First-principles data

| Formula | Symmetry | System | Method | Remark | Result |
|---|---|---|---|---|---|
| lone Ni atom adsorbed on H-covered Si(100)-2×1 (two H per dimer, one on each Si atom) | - | allowing chemical reaction with the surface | r2SCAN+rVV10 | this method missed its lab check; an atom lies within the surface; it reacts with the surface, and a lower structure may well be missing | binding energy against the free atom (positive if bound) 4.18 eV |
| bare cubic TaN(100), distorted | - | reaction BuPO3H2 → O2P(OH)Bu* + H* (by O-H scission, on the surface's metal atoms; BuPO3H2 = butylphosphonic acid), simulation cell cross-section 1.54 nm² | r2SCAN+rVV10 | a structure isn't fully relaxed; the ideal slab's distortion is peculiar to this cell | O-H distance at the transition state (a bond that the reaction breaks) 1.19 Å; lower bound on the transition state's imaginary frequency 1364 cm-1 |
| CH₃F adsorption complex on OH-covered amorphous SiO₂, with 4.1 OH groups/nm² | - | undissociated, 0.69 molecules/nm² | HSE06-D3//r2SCAN+rVV10 | the same calculation in r2SCAN+rVV10 missed its lab check; one small patch, and a learned potential made the glass; the surface is metastable, as it has a lower form | adsorption energy (negative if bound) -0.52 eV |
| one Ag atom on free-standing monolayer h-BN with a single B vacancy whose 3 rim atoms are replaced by O | - | - | rev-vdW-DF2 on r2SCAN+rVV10 geometries | the same calculation in r2SCAN+rVV10 missed its lab check | binding energy (at its deepest site, against the free atom, positive if bound) 0.20 eV; energy relative to the free atom (at the transition state for passing through) 3.43 eV; energy relative to an adatom on the pristine sheet (at its deepest site) -0.02 eV; energy relative to an adatom on the pristine sheet (at the transition state for passing through) 3.60 eV |
| Al5W | P6322 | - | GGA-PBEsol | not checked against measurements | squared Drude plasma energy (along a) 16.8 eV²; squared Drude plasma energy (along c) 12.4 eV² |
| TiO₂ in the rutile structure with Te occupying 4 of the Ti sites in 8 formula units | - | one quasi-random supercell, fully relaxed lattice, P1 symmetry, parent rutile axes a ≤ b | DFT-LDA | not checked against measurements; functionals give different forms of the rutile cell; the cell is polar, so this may be a frozen ferroelectric's response; undoped rutile TiO2 comes out much too soft; includes local shifts around the defects | ionic polarization from formal charges 22.5 μC/cm² |
| aqueous conversion of [Y(HO2)2(H2O)5]⁺ (distorted tricapped trigonal prismatic, singlet, ligand bound by 2 O and 2 OH, protonated at coordinated O ×2) to [Y(HO2)2(H2O)6]⁺ (capped square antiprismatic, singlet, ligand bound by 2 O and 1 OH, protonated at O and coordinated O) | - | balanced by liquid water; ligand, in any protonation state: peroxide | LC-ωPBE-D3(BJ)/SMD//B3LYP-D4 with no outer waters | not checked against measurements | standard Gibbs energy change at 25 °C 18.8 kJ/mol |
| α-GeSe | Pnma, #62 | point defect Cuᵢ | DD-RSH-CAM | - | distance from the Cu atom to its nearest neighbour, Ge (charge +1) 2.38 Å; distance from the Cu atom to its nearest neighbour, Ge (charge -1) 2.39 Å |
| BH₂F* dissociation to BH₂* + F* at the (111) surface of molybdenum | - | - | RPBE//rev-vdW-DF2 | not checked against measurements | reaction energy (each species adsorbed separately) -0.82 eV |
| gas-phase reaction PEt3 + H2O → PEt2(OH) + C2H6 | - | - | CCSD(T)//PBE0-D3(BJ) | not checked against measurements; the barrier from the reactants' complex may be much higher | activation enthalpy at 298 K (one step, from separated reactants) 312.6 kJ/mol |
| gaseous TaCl | - | name: tantalum monochloride | B2GP-PLYP-D3(BJ)//ωB97X-D3(BJ) | a ground state's spin is unsure; spin-contaminated | electronic energy of the quintet relative to the triplet 0.18 eV |
| amorphous In-Ga-Zn oxide (In:Ga:Zn = 2:1:3) | - | O atom (bonded to 1 In, 1 Ga and 2 Zn; 3.04 Å from the defect) at an O vacancy (charge 0; the missing O was bonded to 1 In, 2 Ga and 1 Zn; nearest metals Ga at 1.5 Å, In at 1.9 Å, Zn at 2.0 Å, Ga at 2.4 Å and In at 3.2 Å) | HSE06 on r2SCAN geometries | such values missed their lab check; a learned potential made the glass | quadrupole coupling C_Q of ¹⁷O -1.60 MHz |
| gas-phase dissociative ionization e⁻ + CH3CO → CMe + O⁺ + 2 e⁻ | - | parent molecule: acetyl radical | B2GP-PLYP-D3(BJ)//ωB97X-D3(BJ) | not checked against measurements | thermochemical threshold energy at 0 K 21.45 eV |
| the reaction Mo((CH3)3CN)* → Mo* + (CH3)3CN* on Si-terminated Mo3Si(110) | - | - | harmonic transition-state theory on r2SCAN+rVV10//rev-vdW-DF2 | the same calculation in rev-vdW-DF2 missed its lab check on barriers | log10 of the forward rate constant in s⁻¹ (200 °C) -0.7; log10 of the forward rate constant in s⁻¹ (300 °C) 1.7; log10 of the forward rate constant in s⁻¹ (400 °C) 3.3; log10 of the backward rate constant in s⁻¹ (300 °C, per site at unit coverages) 6.7 |
| aluminum nitride AlN | - | point defect P_{N}, neutral defects at 1e20 cm⁻³ | HSE06 (partly with r2SCAN force constants) + T-matrix and Boltzmann transport | the same calculation in r2SCAN missed its lab check | mean phonon-defect scattering rate from the force-constant change alone (2 THz) 0.23 ns⁻¹; mean phonon-defect scattering rate from the force-constant change alone (3 THz) 1.5 ns⁻¹; mean phonon-defect scattering rate from the force-constant change alone (4 THz) 6.4 ns⁻¹; mean phonon-defect scattering rate from the force-constant change alone (6 THz) 120 ns⁻¹; mean phonon-defect scattering rate from the force-constant change alone (8 THz) 94 ns⁻¹; mean phonon-defect scattering rate from the force-constant change alone (12 THz) 68 ns⁻¹ |
| gas-phase dissociation Si(OMe)3(OEt)⁺ → Si(OMe)3⁺ + OEt | - | - | ωB97M-V//ωB97X-D3(BJ) | not checked against measurements; a structure keeps a stray imaginary mode | dissociation energy at 0 K 1.83 eV |
| gas-phase conversion of TiCl₄ to Ti(SiH₃)Cl₃ via silylation by Si₂H₆ with release of SiH₃Cl | - | - | ωB97M-V//ωB97X-D3(BJ) | not checked against measurements | activation enthalpy at 298 K (from separated reactants, singlet path) 166.3 kJ/mol |
| gas-phase reaction e + TaH₂Cl₃ → TaH₂Cl₂ + Cl⁺ + 2e | - | - | PBE0-D3(BJ)//ωB97X-D3(BJ) | not checked against measurements | thermochemical threshold energy at 0 K 17.17 eV |
| zinc indium gallium oxide ZnInGaO₄ | R3m, #160 | point defect Sn_{Zn}, ordered structure, +2 charge state, defect concentration 1×10²⁰ cm⁻³, electron-phonon scattering neglected | r2SCAN + T-matrix and Boltzmann transport | this method missed its lab check on dopants that give free carriers; the defect's scattering is probably a little low; the real, disordered material conducts heat much less well | mean phonon-defect scattering rate from the force-constant change alone (0.5 THz) 0.011 ns⁻¹; mean phonon-defect scattering rate from the force-constant change alone (1 THz) 0.16 ns⁻¹; mean phonon-defect scattering rate from the force-constant change alone (1.5 THz) 0.94 ns⁻¹; mean phonon-defect scattering rate from the force-constant change alone (2 THz) 6.0 ns⁻¹; mean phonon-defect scattering rate from the force-constant change alone (3 THz) 34 ns⁻¹; mean phonon-defect scattering rate from the force-constant change alone (4 THz) 31 ns⁻¹ |
| gas-phase DEA reaction CBr₂I + e⁻ → CBr₂⁻ + I | - | - | ωB97M-V//ωB97X-D3(BJ) | not checked against measurements | thermochemical threshold energy at 0 K -0.24 eV |
| the gas-phase reaction GaMe2(SiH3) → GaMe(SiH3) + Me | - | - | a collision-limit estimate on ωB97M(2)//PBE0-D3(BJ) | not checked against measurements | log10 of an upper bound on the high-pressure rate constant in s⁻¹ (200 °C) -16.7; log10 of an upper bound on the high-pressure rate constant in s⁻¹ (300 °C) -10.7; log10 of an upper bound on the high-pressure rate constant in s⁻¹ (400 °C) -6.4 |
| amorphous HfO₂ with 6.7 OH per 100 Å² of surface | - | reaction [C6H5S]* + Hf(NMe2)4 → NMe2* + [C6H5S]Hf(NMe2)3 (Hf(NMe2)4 = tetrakis(dimethylamido)hafnium) at a full inhibitor layer of benzenethiol (bound by PhSH + OH* → C6H5S* + H2O; 4.2 per nm²), simulation cell cross-section 1.19 nm² | ωB97M-V//r2SCAN+rVV10 | not checked against measurements; one patch of a glass that a learned potential made | reaction energy (from the separated reactants to the adsorbed products) -0.74 eV; reaction energy (from the separated reactants to the separated products) 0.13 eV |
| amorphous mixed oxide of indium, gallium and zinc in the atomic proportions 4:2:3 | - | H atom (neighbours Zn at 1.70 Å (which has 3 O), Zn at 1.71 Å (3 O); nearest O at 2.70 and 2.88 Å) at an O vacancy holding one H (charge +1; as H on metal; the missing O was bonded to 1 In, 1 Ga and 2 Zn; nearest metals Zn at 1.8 Å, Zn at 2.1 Å, In at 2.5 Å, Ga at 2.9 Å and Zn at 3.4 Å) | HSE06 on r2SCAN geometries | such values missed their lab check, which had only other elements; a learned potential made the glass | quadrupole coupling C_Q of ²H 0.082 MHz; field-gradient asymmetry η 0.05 |
| amorphous mixed oxide of indium, gallium and zinc in the atomic proportions 1:2:1 | - | Ga atom (bonded to 4 O; 3.46 Å from the defect) at an O vacancy holding one H (charge -1; as H on metal; the missing O was bonded to 1 In, 1 Ga and 1 Zn; nearest metals In at 2.0 Å, Zn at 2.1 Å, Ga at 2.6 Å, Ga at 3.2 Å and Zn at 3.5 Å) | HSE06 on r2SCAN geometries | such values missed their lab check; a learned potential made the glass; metals trap two of the electrons, and in HSE06 such forms are almost never as stable as charge +1; includes a lasting rearrangement of the glass | quadrupole coupling C_Q of ⁷¹Ga 19.6 MHz |